Simulation summary

Al5InN4P2 (space group Cm, No. 8), neutral Al vacancy (V_{Al}) (site 5 of 5), 36-atom cell, μi = μi(pure element) | optB88-vdW (remark: doubtful: it includes the strain energy of another functional's geometry) | energy of formation 2.61 eV
Mn3Fe4 (space group R3) | rMS-RPBEl | DOS near EF (about ±0.4 eV) 0.994 states/eV per atom | spin polarisation of the electronic states near the Fermi level 43.03 % | largest local magnetic moment (spin contribution) 2.302 μ_B